compound, space group, system, method, result
Ru, -, "film, in (001) orientation,, thickness ≈ 9 Å, Ir substituted for the outermost Ru", PBEsol, mean distance to the nearest neighbour 2.628 Å; height between the outermost atoms 7.431 Å; distance from a replaced site to the nearest atom of the rest of the film 2.619 Å
BiSbTe3, R-3m, "nanosheet, layer count 1", PBE+D3(BJ), mean distance to the nearest neighbour 3.051 Å; height between the outermost atoms 7.499 Å; lattice constant a 4.293 Å
GaAl, Cmmm, "(100) surface, 18.2 Å film", PBEsol, mean distance to the nearest neighbour 2.850 Å; distance between the film's outermost nuclei 16.30 Å; shortest distance between two atoms 2.835 Å
(0001) A-type Y2O3 surface, P-3m1, 17.7 Å thick, PBE, mean distance to the nearest neighbour 2.278 Å; distance between the film's outermost nuclei 16.02 Å; shortest distance between two atoms 2.200 Å
cadmium antimonide CdSb, Pbca, "(001)-oriented surface, 8.7 Å thick", PBE, mean distance to the nearest neighbour 2.833 Å; distance between the film's outermost nuclei 6.488 Å; shortest distance between two atoms 2.804 Å
Ge2SSe, Pmc21, "nanosheet, 3-layer stack", rev-vdW-DF2, mean distance to the nearest neighbour 2.483 Å; height between the outermost atoms 13.32 Å; mean spacing of the layers 5.354 Å
zinc aluminum carbide ZnAl3C3, R3m, "(11-20)-oriented surface, 5.1 Å thick", PBEsol, mean distance to the nearest neighbour 1.892 Å; distance between the film's outermost nuclei 3.582 Å; shortest distance between two atoms 1.613 Å
PtPdSi2, Pmn21, "(010) surface, 11.1 Å film", PBEsol, mean distance to the nearest neighbour 2.411 Å; distance between the film's outermost nuclei 10.06 Å; shortest distance between two atoms 2.376 Å
(11-20) intermetallic FePtNi surface, P3m1, 4.0 Å thick, PBEsol, mean distance to the nearest neighbour 2.414 Å; distance between the film's outermost nuclei 2.653 Å; shortest distance between two atoms 2.269 Å
gallium telluride Ga2Te3, R-3m, "(11-20)-oriented surface, 4.1 Å thick", PBEsol, mean distance to the nearest neighbour 2.618 Å; distance between the film's outermost nuclei 3.102 Å; shortest distance between two atoms 2.573 Å
magnesium telluride MgTe, P6422, "(10-10)-oriented surface, 10.3 Å thick", r2SCAN, mean distance to the nearest neighbour 2.747 Å; distance between the film's outermost nuclei 7.910 Å; shortest distance between two atoms 2.699 Å
(111) fcc Ag surface, -, 14.0 Å thick, PBEsol, mean distance to the nearest neighbour 2.853 Å; distance between the film's outermost nuclei 11.63 Å; shortest distance between two atoms 2.853 Å